* MgAuIn (F4̄3m, cubic), compare: mixture: PBE against the same mixture ΔE_PBE vs. competing-phase mixture -1 meV per atom
* Zr2AlC MAX phase (P63/mmc), compare: mixture: PBE against the same mixture ΔE_PBE vs. competing-phase mixture 17 meV per atom
* Bi₂PtTeSe₄ (P3m1, trigonal), compare: mixture: PBE against the same mixture ΔE_PBE vs. competing-phase mixture 33 meV per atom
* TaNBr (Pmmn, orthorhombic), compare: mixture: PBE against the same mixture ΔE_PBE vs. competing-phase mixture 43 meV per atom
* LaNiSb (P63/mmc), compare: mixture: PBE against the same mixture ΔE_PBE vs. competing-phase mixture -26 meV per atom
* UB₆ (Pm3̄m, cubic), compare: mixture: PBE against the same mixture ΔE_PBE vs. competing-phase mixture 112 meV per atom
* HfGeSi (Cmcm, orthorhombic), compare: mixture: PBE against the same mixture ΔE_PBE vs. competing-phase mixture 28 meV per atom
* ThC4 (C2/m), compare: mixture: PBE against the same mixture ΔE_PBE vs. competing-phase mixture 88 meV per atom